{"compound": "N on Si's site near the interface of SiO2 on Si(001) (model 2)", "system": "in the amorphous SiO2, 0.8 Å away from interface 1", "method": "HISS", "remark": "one site in one model; includes a wider rearrangement of the stack; its rebonding leaves an atom further out short of a bond; its depth differs with its charge; the same calculation in HSE06 missed its lab check", "transition level above valence band of Si (+1/-1) [eV]": 1.14}